- Ni3AlH (Pm-3m, No. 221), (2 2 1) slab, spin polarization neglected: DFT (r2SCAN) electron work function 4.6 eV
- Sm2CrNiSi4 (Pmmn), (011) surface: DFT (r2SCAN) electron work function 3.4 eV
- TaNiB (P-62m, No. 189), (20-21) slab, spin polarization neglected: DFT (r2SCAN) electron work function 4.4 eV
- LaAgFe2O6 (R32, No. 155), (10-14) slab: DFT (r2SCAN) electron work function 5.8 eV
- D022 TaPt3, (1 1 6) slab: DFT (r2SCAN) electron work function 4.8 eV
- MnRu2Al3 (P-3m1, No. 164), (01-11) slab: DFT (r2SCAN) electron work function 4.3 eV
- NbMn2AlC2 (P63/mmc, No. 194), (10-10) slab: DFT (r2SCAN) electron work function 4.2 eV
- Mn2NiAu (I4/mmm, No. 139), (1 1 2) slab: DFT (r2SCAN) electron work function 4.3 eV